Within r2SCAN, Ca2V2O7 in P-1 is found to have a lattice thermal conductivity along a at 300 K by the Boltzmann equation in r2SCAN of 1.63 W/(m K), a lattice thermal conductivity along b at 300 K by the Boltzmann equation in r2SCAN of 1.24 W/(m K), a lattice thermal conductivity along c at 300 K by the Boltzmann equation in r2SCAN of 1.41 W/(m K), a free path beyond which half of the heat is carried at 300 K by the Boltzmann equation in r2SCAN of 5.0 nm, a mean lattice thermal conductivity with one isotope of each element at 300 K by the Boltzmann equation in r2SCAN of 1.43 W/(m K) and a share of the heat-carrying phonons' scattering that is by four-phonon collisions at 300 K by the Boltzmann equation in r2SCAN of 15.4 %.

Within r2SCAN, LiGaGeO4 in Imma is found to have a lattice thermal conductivity along a at 300 K by the Boltzmann equation in r2SCAN of 21.22 W/(m K), a lattice thermal conductivity along b at 300 K by the Boltzmann equation in r2SCAN of 16.93 W/(m K), a lattice thermal conductivity along c at 300 K by the Boltzmann equation in r2SCAN of 17.96 W/(m K), a free path beyond which half of the heat is carried at 300 K by the Boltzmann equation in r2SCAN of 94.8 nm, a mean lattice thermal conductivity with one isotope of each element at 300 K by the Boltzmann equation in r2SCAN of 19.14 W/(m K) and a share of the heat-carrying phonons' scattering that is by four-phonon collisions at 300 K by the Boltzmann equation in r2SCAN of 2.7 %.

sodium trivanadate in P2_1/m was studied in r2SCAN+rVV10, where its lattice thermal conductivity along a at 300 K by the Boltzmann equation in r2SCAN equals 1.46 W/(m K), its lattice thermal conductivity along b at 300 K by the Boltzmann equation in r2SCAN equals 6.24 W/(m K), its lattice thermal conductivity along c at 300 K by the Boltzmann equation in r2SCAN equals 1.86 W/(m K), its free path beyond which half of the heat is carried at 300 K by the Boltzmann equation in r2SCAN equals 6.9 nm, its mean lattice thermal conductivity with one isotope of each element at 300 K by the Boltzmann equation in r2SCAN equals 3.23 W/(m K) and its share of the heat-carrying phonons' scattering that is by four-phonon collisions at 300 K by the Boltzmann equation in r2SCAN equals 9.2 %.

B1 magnesium monosulfide was studied in r2SCAN+rVV10, where its lattice thermal conductivity along a at 300 K by the Boltzmann equation in r2SCAN equals 19.13 W/(m K), its lattice thermal conductivity along b at 300 K by the Boltzmann equation in r2SCAN equals 19.13 W/(m K), its lattice thermal conductivity along c at 300 K by the Boltzmann equation in r2SCAN equals 19.13 W/(m K), its free path beyond which half of the heat is carried at 300 K by the Boltzmann equation in r2SCAN equals 20.4 nm, its mean lattice thermal conductivity with one isotope of each element at 300 K by the Boltzmann equation in r2SCAN equals 20.26 W/(m K) and its share of the heat-carrying phonons' scattering that is by four-phonon collisions at 300 K by the Boltzmann equation in r2SCAN equals 20.3 %.

Bi4ZnO9 in P2/c was studied in r2SCAN, where its lattice thermal conductivity along a at 300 K by the Boltzmann equation in r2SCAN equals 1.54 W/(m K), its lattice thermal conductivity along b at 300 K by the Boltzmann equation in r2SCAN equals 1.54 W/(m K), its lattice thermal conductivity along c at 300 K by the Boltzmann equation in r2SCAN equals 1.74 W/(m K), its free path beyond which half of the heat is carried at 300 K by the Boltzmann equation in r2SCAN equals 13.2 nm, its mean lattice thermal conductivity with one isotope of each element at 300 K by the Boltzmann equation in r2SCAN equals 1.60 W/(m K) and its share of the heat-carrying phonons' scattering that is by four-phonon collisions at 300 K by the Boltzmann equation in r2SCAN equals 9.2 %.

wurtzite zinc telluride in P6_3mc was studied in r2SCAN+rVV10, where its lattice thermal conductivity along a at 300 K by the Boltzmann equation in r2SCAN equals 16.79 W/(m K), its lattice thermal conductivity along b at 300 K by the Boltzmann equation in r2SCAN equals 16.79 W/(m K), its lattice thermal conductivity along c at 300 K by the Boltzmann equation in r2SCAN equals 17.22 W/(m K), its free path beyond which half of the heat is carried at 300 K by the Boltzmann equation in r2SCAN equals 320.6 nm, its mean lattice thermal conductivity with one isotope of each element at 300 K by the Boltzmann equation in r2SCAN equals 17.54 W/(m K) and its share of the heat-carrying phonons' scattering that is by four-phonon collisions at 300 K by the Boltzmann equation in r2SCAN equals 22.1 %. Experimentally, ZnTe (F-43m) has a thermal conductivity of 0.18 W/(cm K) (300 K, lattice part).

Ca2Zr7O16 in R-3 was studied in r2SCAN, where its lattice thermal conductivity along a at 300 K by the Boltzmann equation in r2SCAN equals 4.72 W/(m K), its lattice thermal conductivity along b at 300 K by the Boltzmann equation in r2SCAN equals 4.72 W/(m K), its lattice thermal conductivity along c at 300 K by the Boltzmann equation in r2SCAN equals 4.54 W/(m K), its free path beyond which half of the heat is carried at 300 K by the Boltzmann equation in r2SCAN equals 30.9 nm, its mean lattice thermal conductivity with one isotope of each element at 300 K by the Boltzmann equation in r2SCAN equals 4.67 W/(m K) and its share of the heat-carrying phonons' scattering that is by four-phonon collisions at 300 K by the Boltzmann equation in r2SCAN equals 5.8 %.

Within r2SCAN, CuGa3P2Se2 in P-4m2 is found to have a lattice thermal conductivity along a at 300 K by the Boltzmann equation in r2SCAN of 12.51 W/(m K), a lattice thermal conductivity along b at 300 K by the Boltzmann equation in r2SCAN of 12.51 W/(m K), a lattice thermal conductivity along c at 300 K by the Boltzmann equation in r2SCAN of 6.89 W/(m K), a free path beyond which half of the heat is carried at 300 K by the Boltzmann equation in r2SCAN of 168.0 nm, a mean lattice thermal conductivity with one isotope of each element at 300 K by the Boltzmann equation in r2SCAN of 10.85 W/(m K) and a share of the heat-carrying phonons' scattering that is by four-phonon collisions at 300 K by the Boltzmann equation in r2SCAN of 12.4 %.

Within r2SCAN+rVV10, Nd3InS6 in Pnnm is found to have a lattice thermal conductivity along a at 300 K by the Boltzmann equation in r2SCAN of 1.22 W/(m K), a lattice thermal conductivity along b at 300 K by the Boltzmann equation in r2SCAN of 1.30 W/(m K), a lattice thermal conductivity along c at 300 K by the Boltzmann equation in r2SCAN of 2.99 W/(m K), a free path beyond which half of the heat is carried at 300 K by the Boltzmann equation in r2SCAN of 13.7 nm, a mean lattice thermal conductivity with one isotope of each element at 300 K by the Boltzmann equation in r2SCAN of 1.85 W/(m K) and a share of the heat-carrying phonons' scattering that is by four-phonon collisions at 300 K by the Boltzmann equation in r2SCAN of 8.6 %.

Within r2SCAN, Sr3Si2As4 in C2/c is found to have a lattice thermal conductivity along a at 300 K by the Boltzmann equation in r2SCAN of 3.21 W/(m K), a lattice thermal conductivity along b at 300 K by the Boltzmann equation in r2SCAN of 2.66 W/(m K), a lattice thermal conductivity along c at 300 K by the Boltzmann equation in r2SCAN of 3.12 W/(m K), a free path beyond which half of the heat is carried at 300 K by the Boltzmann equation in r2SCAN of 32.7 nm, a mean lattice thermal conductivity with one isotope of each element at 300 K by the Boltzmann equation in r2SCAN of 3.16 W/(m K) and a share of the heat-carrying phonons' scattering that is by four-phonon collisions at 300 K by the Boltzmann equation in r2SCAN of 8.6 %.

Within r2SCAN+rVV10, CdIn2SiAs4 in I-42m is found to have a lattice thermal conductivity along a at 300 K by the Boltzmann equation in r2SCAN of 8.98 W/(m K), a lattice thermal conductivity along b at 300 K by the Boltzmann equation in r2SCAN of 8.98 W/(m K), a lattice thermal conductivity along c at 300 K by the Boltzmann equation in r2SCAN of 7.89 W/(m K), a free path beyond which half of the heat is carried at 300 K by the Boltzmann equation in r2SCAN of 186.7 nm, a mean lattice thermal conductivity with one isotope of each element at 300 K by the Boltzmann equation in r2SCAN of 8.69 W/(m K) and a share of the heat-carrying phonons' scattering that is by four-phonon collisions at 300 K by the Boltzmann equation in r2SCAN of 15.3 %.

Within r2SCAN, Cd3BeS4 in I-42m is found to have a lattice thermal conductivity along a at 300 K by the Boltzmann equation in r2SCAN of 6.72 W/(m K), a lattice thermal conductivity along b at 300 K by the Boltzmann equation in r2SCAN of 6.72 W/(m K), a lattice thermal conductivity along c at 300 K by the Boltzmann equation in r2SCAN of 5.90 W/(m K), a free path beyond which half of the heat is carried at 300 K by the Boltzmann equation in r2SCAN of 141.9 nm, a mean lattice thermal conductivity with one isotope of each element at 300 K by the Boltzmann equation in r2SCAN of 6.64 W/(m K) and a share of the heat-carrying phonons' scattering that is by four-phonon collisions at 300 K by the Boltzmann equation in r2SCAN of 14.5 %.